a-In2O3, O atom (bonded to 4 In; 3.30 Å from the defect) at an O vacancy holding one H (charge -1; as H on metal; the missing O was bonded to 3 In; nearest metals In at 1.8 Å, In at 1.9 Å, In at 2.2 Å, In at 3.5 Å and In at 3.5 Å) | LAK on r²SCAN geometries (remark: such values missed their lab check; a learned potential made the glass; it may ionize in a larger cell; metals trap two of the electrons, and in HSE06 such forms are almost never as stable as charge +1) | ¹⁷O quadrupole coupling C_Q (eQV_zz/h): 2.34 MHz
amorphous InGaZnO4 of low density (4.75 g/cm³), O atom (bonded to 2 In, 1 Ga and 1 Zn at 1.91 to 2.60 Å), defect-free, quenched sample 7 | r²SCAN with semicore states (remark: such values missed their lab check; a learned potential made the glass) | ¹⁷O quadrupole coupling C_Q (eQV_zz/h): 5.05 MHz
amorphous In-Ga-Zn oxide (In:Ga:Zn = 1:1:4), O atom (bonded to 1 Ga and 3 Zn at 1.86 to 2.03 Å), defect-free, quenched sample 3 | HSE06 on r²SCAN geometries (remark: such values missed their lab check; a learned potential made the glass) | ¹⁷O quadrupole coupling C_Q (eQV_zz/h): -2.77 MHz
non-crystalline In-Ga oxide of metal composition In:Ga = 2:1, O atom (bonded to 3 In and 1 Ga at 1.87 to 2.26 Å), undefected host, quenched structure no. 1 | r²SCAN with semicore states (remark: such values missed their lab check; a learned potential made the glass) | ¹⁷O quadrupole coupling C_Q (eQV_zz/h): -2.94 MHz